First-principles data

the reaction CH3C(CH)C(CH)CH3* → CH3C(C)C(CH)CH3* + H* on Al/Ru-terminated RuAl(110); harmonic transition-state theory on optB88-vdW//rev-vdW-DF2 (remark: the same calculation in rev-vdW-DF2 missed its lab check on barriers); base-10 logarithm of the forward reaction rate constant in s⁻¹ at 200 °C: 12.4; base-10 logarithm of the forward reaction rate constant in s⁻¹ at 300 °C: 12.6; base-10 logarithm of the forward reaction rate constant in s⁻¹ at 400 °C: 12.7; log10 of the site-normalized backward rate constant in s⁻¹ at unit coverages, 300 °C: 8.3